DFT results

r2SCAN run on BeIn₂F₄ in P2₁/m, No. 11 finished: cell volume per atom = 17.8 Å^3/atom
HSE06 run on K₂BaSbH in P4/mmm, No. 123 finished: cell volume per atom = 31.5 Å^3/atom
r2SCAN run on L12 ZrRh₃ in Pm3̄m, No. 221 finished: electron-phonon resistivity at 300 K = 12.0 μΩ cm
r2SCAN run on K₂ZnSnAs₂ in P3m1, No. 156 finished: cell volume per atom = 29.2 Å^3/atom